Crystal	Space group	System	Theory	Remark	Result
CoCu7(010) surface	P2_1/m	5.0 Å film	r²SCAN	doubtful: the cell isn't fully relaxed	magnetization M 0.24 μ_B/atom
SrIn8	I4/mmm	neutral Sr interstitial, 27-atom cell, In-rich	HSE06	doubtful: it includes the strain energy of another functional's geometry	defect formation enthalpy ΔHf 1.30 eV